BeGa2O4 (R-3) was studied in r²SCAN, where its bulk modulus K equals 160 GPa. tetragonal barium dioxide was studied in r²SCAN, where its bulk modulus K equals 77 GPa. In experiments on it, the bulk modulus is 105 GPa. CsIn2SbAs (Pnma) was studied in r²SCAN+rVV10, where its bulk modulus K equals 32 GPa. Hf8Tl3PbC4 (Pmm2) was studied in r²SCAN, where its bulk modulus K equals 139 GPa.